Computed values

r2SCANh gives BeB₂O₄ in I4̄ an average volume per atom of 6.9 Å³/atom.
DFT-r2SCAN predicts that Pd₃Ag in P6₃/mmc has an average volume per atom of 15.5 Å³/atom.
DFT-r2SCAN gives LuTiN₂ in R3̄m an average volume per atom of 11.2 Å³/atom.
DFT-r2SCAN gives NaAl₂₆B₅₄ in P6/mmm an average volume per atom of 8.5 Å³/atom.
DFT-r2SCAN gives Ca₁₄PbGe₁₇O₄₈ in P1 an average volume per atom of 12.2 Å³/atom.
r2SCAN+rVV10 predicts that CsCuCd₂Ga₆Sn₈Te₈ in R3̄m has an average volume per atom of 36.6 Å³/atom.
DFT-PBEsol predicts that BaGa₂Si₄Te₁₂ in I422 has an average volume per atom of 34.2 Å³/atom.
r2SCANh gives PdZn₁₅Sn₁₆As₈P₂₄ in P1 an average volume per atom of 23.3 Å³/atom.